Calculated properties

Calculations on the reaction N-H* + SiH(NMe2)3 → N-SiH(NMe2)2* + HNMe2 (first ligand exchange) on α-cristobalite SiO₂(101) surface with 4.9 NH₂/nm² (cell area 1.63 nm²) with RPBE//r2SCAN+rVV10 (remark: r2SCAN+rVV10 missed its lab check on barriers; the surface is metastable, as it has a lower form) yield an activation barrier (from the adsorbed state) of 1.65 eV, a transition-state energy (relative to the separated reactants) of 2.14 eV, a reverse barrier (from the adsorbed products) of 1.60 eV and an overall barrier (largest rise from any state to a later one, desorption included) of 2.14 eV.